## Si-rich a-SiN:H with 13 at.% H (Si52N56H16 model), one N2 molecule, most stable site in a single supercell, center 2.39 Å from the nearest unperturbed host atom, shortest guest–host distance d(N–H) = 2.32 Å, static
r2SCAN+rVV10 results
remark: the glass is a bond-switching model; for the intact gas, which may also react with the glass
Bader charge q_mol of the molecule: -0.07 e
length of the intramolecular bond (r_intra): 1.115 Å
maximum displacement magnitude among the glass matrix atoms: 0.20 Å
strain energy of the glass network: 0.05 eV

## amorphous phase of Al2SiO5, one H2O molecule, at one cell's bottleneck, in a ring of 5 Al, 3 Si and 8 O atoms, centred 1.45 Å from the nearest atom of the undisturbed glass, closest contact H to O 1.65 Å, at the transition state
r2SCAN+rVV10 results
remark: a learned potential made the glass; bonds of the glass change; for the intact gas, which may also react with the glass; one of the path's saddles is unconfirmed, so the barrier may be too low; a lower path may be missing
Bader charge q_mol of the molecule: -0.06 e
maximum intramolecular bond distance: 0.995 Å
maximum displacement magnitude among the glass matrix atoms: 1.44 Å
strain energy of the glass network: 2.72 eV

## amorphous phase of Y2Si2O7, one N2 molecule, most stable site in a single supercell, center 2.39 Å from the nearest unperturbed host atom, shortest guest–host distance d(N–O) = 2.54 Å, static
r2SCAN+rVV10 results
remark: a learned potential made the glass
Bader charge q_mol of the molecule: -0.08 e
length of the intramolecular bond (r_intra): 1.113 Å
maximum displacement magnitude among the glass matrix atoms: 0.20 Å
strain energy of the glass network: 0.22 eV

## amorphous TiO2, one N2 molecule, at one cell's lowest site, centred 2.51 Å from the nearest atom of the undisturbed glass, closest contact N to O 2.66 Å, at rest
r2SCAN+rVV10 results
remark: a learned potential made the glass
Bader charge q_mol of the molecule: -0.05 e
length of the intramolecular bond (r_intra): 1.113 Å
maximum displacement magnitude among the glass matrix atoms: 0.23 Å
strain energy of the glass network: 0.15 eV

## amorphous phase of GeSe2, one Cl2 molecule, most stable site in a single supercell, center 3.14 Å from the nearest unperturbed host atom, shortest guest–host distance d(Cl–Se) = 2.93 Å, static
r2SCAN+rVV10 results
remark: a learned potential made the glass; for the intact gas, which may also react with the glass
Bader charge q_mol of the molecule: -0.29 e
length of the intramolecular bond (r_intra): 2.113 Å
maximum displacement magnitude among the glass matrix atoms: 0.39 Å
strain energy of the glass network: 0.10 eV

## amorphous HfAl2O5, one N2 molecule, at one cell's lowest site, centred 0.73 Å from the nearest atom of the undisturbed glass, closest contact N to Hf 2.30 Å, at rest
r2SCAN+rVV10 results
remark: a learned potential made the glass; bonds of the glass change; for the intact gas, which may also react with the glass; counted from a lower form of the glass
Bader charge q_mol of the molecule: -0.13 e
length of the intramolecular bond (r_intra): 1.111 Å
maximum displacement magnitude among the glass matrix atoms: 1.94 Å
strain energy of the glass network: 1.20 eV

## amorphous SiO2 with one OH group to six Si (modelled as Si36O75H6), one NO molecule, at one cell's bottleneck, in a ring of 6 Si and 6 O atoms, centred 1.96 Å from the nearest atom of the undisturbed glass, closest contact N to O 2.40 Å, at the transition state
r2SCAN+rVV10 results
remark: the glass is a bond-switching model; the search can miss sites where the gas takes an electron or reacts
Bader charge q_mol of the molecule: -0.07 e
retained fraction of the free molecule's spin moment, m/m_free: 0.96
length of the intramolecular bond (r_intra): 1.169 Å
maximum displacement magnitude among the glass matrix atoms: 0.61 Å
strain energy of the glass network: 0.36 eV

## amorphous phase of Hf2Si2O5N2, one N2 molecule, most stable site in a single supercell, center 2.57 Å from the nearest unperturbed host atom, shortest guest–host distance d(N–O) = 2.50 Å, static
r2SCAN+rVV10 results
remark: a learned potential made the glass
Bader charge q_mol of the molecule: -0.11 e
length of the intramolecular bond (r_intra): 1.114 Å
maximum displacement magnitude among the glass matrix atoms: 0.19 Å
strain energy of the glass network: 0.24 eV

## amorphous phase of Ta3N5, one H2 molecule, most stable site in a single supercell, center 2.48 Å from the nearest unperturbed host atom, shortest guest–host distance d(H–N) = 2.41 Å, static
r2SCAN+rVV10 results
remark: a learned potential made the glass; for the intact gas, which may also react with the glass
Bader charge q_mol of the molecule: -0.02 e
length of the intramolecular bond (r_intra): 0.754 Å
maximum displacement magnitude among the glass matrix atoms: 0.10 Å
strain energy of the glass network: 0.06 eV

## amorphous phase of GeSe, one H2 molecule, transition-state structure in one cell's limiting constriction, whose centre lies 2.4 Å from the nearest atom of the undistorted network, shortest contact 2.49 Å from guest H to host Se
r2SCAN+rVV10 results
remark: a learned potential made the glass; the top is approximate, as no saddle converged
Bader charge q_mol of the molecule: -0.05 e
length of the intramolecular bond (r_intra): 0.749 Å
maximum displacement magnitude among the glass matrix atoms: 0.46 Å
strain energy of the glass network: 0.15 eV